Calculated properties

- NaTlMnI6 in P312: r2SCAN+U+rVV10 shortest Mn–I bond length 2.90 Å, shortest Tl–I bond length 3.05 Å, shortest Na–I bond length 3.07 Å
- La2Sc2Pt2O in I4/mmm: r2SCAN shortest Sc–O bond length 2.21 Å, shortest La–O bond length 2.68 Å, shortest Sc–Pt bond length 2.85 Å
- Sr2Zn3Ga2 in C2/m: r2SCAN nearest-neighbour Zn–Zn distance 2.43 Å, shortest Zn–Ga bond length 2.60 Å, shortest Sr–Ga bond length 3.33 Å
- Tl3ZrBr7 in Cm: r2SCAN+rVV10 shortest Zr–Br bond length 2.62 Å, shortest Tl–Br bond length 2.95 Å
- TlHoGeBr6 in P312: r2SCAN+rVV10 shortest Ho–Br bond length 2.78 Å, shortest Ge–Br bond length 2.79 Å, shortest Tl–Br bond length 3.25 Å
- Sr2Zn3InGa4 in P-4m2: r2SCAN shortest Zn–Ga bond length 2.51 Å, shortest In–Ga bond length 2.72 Å, shortest Sr–Ga bond length 3.31 Å
- In10RhS10 in Pbam: r2SCAN+rVV10 shortest In–S bond length 2.41 Å, shortest In–Rh bond length 2.55 Å
- V6Mn7 in R-3m: r2SCAN nearest-neighbour V–V distance 2.14 Å, nearest-neighbour Mn–Mn distance 2.37 Å, shortest V–Mn bond length 2.62 Å
- BaPdIn2Sn in I4mm: r2SCAN shortest Pd–Sn bond length 2.68 Å, shortest Pd–In bond length 2.72 Å, shortest Ba–Sn bond length 3.56 Å
- CuMnRuO6 in P-31c: r2SCAN+U shortest Mn–O bond length 1.89 Å, shortest Ru–O bond length 1.92 Å, shortest Cu–O bond length 2.04 Å
- Na2NiPoO6 in P-31c: r2SCAN+U shortest Ni–O bond length 1.87 Å, shortest Po–O bond length 2.06 Å, shortest Na–O bond length 2.29 Å
- Rb2CaPaTe4 in P2/m: r2SCAN+rVV10 shortest Pa–Te bond length 3.07 Å, shortest Ca–Te bond length 3.19 Å, shortest Rb–Te bond length 3.58 Å
- Ca4YPt5 in P4/mmm: r2SCAN shortest Y–Pt bond length 2.95 Å, shortest Ca–Pt bond length 2.98 Å
- ScMnNiSi2 in I-4m2: r2SCAN nearest-neighbour Si–Si distance 2.30 Å, shortest Mn–Si bond length 2.35 Å, shortest Ni–Si bond length 2.35 Å, shortest Sc–Si bond length 2.92 Å
- RbKH in R-3m: r2SCAN+rVV10 shortest K–H bond length 2.92 Å, shortest Rb–H bond length 3.03 Å, nearest-neighbour K–K distance 4.30 Å
- CaMgPtSn in Amm2: r2SCAN shortest Mg–Pt bond length 2.75 Å, shortest Pt–Sn bond length 2.75 Å, shortest Ca–Pt bond length 2.92 Å